Simulation summary

Within PBE0, γ-Ge3N4 in Fd-3m is found to have a calculated electronic band gap of 3.91 eV.